Calculated properties

When Te-doped 4H-SiC (P6₃mc, 1.56% of C sites substituted, 7.6×10²⁰ cm⁻³) (periodic array of neutral dopants, site beside 4 Si (hexagonal), at the undoped r2SCAN lattice, site symmetry m, no spin-orbit coupling) is calculated with r2SCAN meta-GGA (remark: not checked against measurements; another form is close in energy, and other methods may prefer it), the shift of the valence band edge on doping (aligned at the host's cores) is 0.128 eV, the spectral weight kept by the valence band edge is 69 %, the share of the valence band edge on Te is 12 %, the shift of the conduction band edge on doping (aligned at the host's cores) is -0.040 eV, the spectral weight kept by the conduction band edge is 74 % and the share of the conduction band edge on Te is 2.5 %.